First-principles data

1. low-density a-InGaZnO₄ model with ρ = 4.75 g·cm⁻³, Ga atom (neighbours O at 1.79, 1.85, 1.86 and 1.94 Å; nearest metal Zn at 2.76 Å; 1.73 Å from the defect) at an O vacancy (charge +2; the missing O was bonded to 2 In and 1 Ga; nearest metals Ga at 1.7 Å, In at 2.5 Å, In at 2.7 Å, Zn at 3.1 Å and In at 3.4 Å): r2SCAN (remark: such values missed their lab check; a learned potential made the glass) C_Q (e²qQ/h) of ⁷¹Ga 24.6 MHz, asymmetry parameter η of the electric field gradient tensor 0.46